Simulation summary

Sr3IrO5 [C2/c] was studied in r2SCAN meta-GGA, where its V/N equals 15 Å³ per atom.
Within r2SCAN meta-GGA, SmCr2Si2 [P4/nmm] is found to have a B0 of 93 GPa.
Mo2Te3 [R-3] was studied in r2SCAN+rVV10, where its density ρ equals 7.59 g cm⁻³, its energy above the convex hull of competing phases equals 103 meV atom⁻¹, its cohesive energy per atom equals 4.10 eV/atom and its electronic density of states at the Fermi level N(EF) equals 0.29 per eV per atom.
SrZr2As3 [P-3m1] was studied in the RPA on formation and cohesion (on r2SCAN's orbitals), where its cohesive energy in the random-phase approximation equals 4.90 eV/atom.
Zr2WB2 [P4/mbm] was studied in r2SCAN meta-GGA, where its V/N equals 14 Å³ per atom.
Within r2SCAN meta-GGA, NaPb2O4 [R-3m] is found to have a density ρ of 7.26 g cm⁻³, an energy above the convex hull of competing phases of 51 meV atom⁻¹ and a cohesive energy per atom of 3.77 eV/atom.
SnSiF [P-1] was studied in r2SCAN+rVV10, where its V/N equals 22 Å³ per atom.
Within r2SCAN+rVV10, LaBi3O6 [P6/mmm] is found to have a calculated energy band gap of 1.3 eV.
NiTi2Te5 [P-3m1] was studied in r2SCAN+rVV10, where its V/N equals 25 Å³ per atom.
NbVSiO5 [C2/c] was studied in r2SCAN+U, where its V/N equals 12 Å³ per atom.
Ca3IrO5 [Pmma] was studied in r2SCAN+rVV10, where its maximum local magnetic moment equals 0.47 μ_B, its spontaneous magnetization equals 0.00 T and its energy gain of the FM state over the most stable alternative spin configuration equals -6 meV per magnetic atom.
Within r2SCAN meta-GGA, ScRuAs [P-62m] is found to have a B0 of 168 GPa.
Within r2SCAN+rVV10, ZnZrTe3 [C2/m] is found to have a calculated minimum direct band gap of 0.08 eV.
Within r2SCAN meta-GGA, LaScHfO5 [I4/mmm] is found to have a V/N of 16 Å³ per atom.
LiVN [F-43m] was studied in r2SCAN meta-GGA, where its V/N equals 9 Å³ per atom.
Ba2Y2CuPtO8 [Pnma] was studied in r2SCAN+U, where its shear modulus G equals 67 GPa and its modulus of elasticity in tension equals 171 GPa.